DFT results

compound & symmetry & method & result \\
\hline
rhombohedral LaWN$_3$ & - & r²SCAN & calculated density 9.34 g/cm3; cohesive energy (E$_{coh}$) 6.47 eV/atom \\
tetragonal BeB$_2$C$_2$ & I4/mcm & GGA-PBE & calculated density 2.00 g/cm3; energy relative to the most stable decomposition products 371 meV/atom; cohesive energy (E$_{coh}$) 6.14 eV/atom \\
monoclinic CuNbOCl$_4$ & C2 & r2SCAN+rVV10 & calculated density 3.24 g/cm3; cohesive energy (E$_{coh}$) 4.23 eV/atom \\
orthorhombic Na$_2$ZnS$_2$ & Ibam & r²SCAN & calculated density 2.79 g/cm3; energy relative to the most stable decomposition products 10 meV/atom; cohesive energy (E$_{coh}$) 3.08 eV/atom \\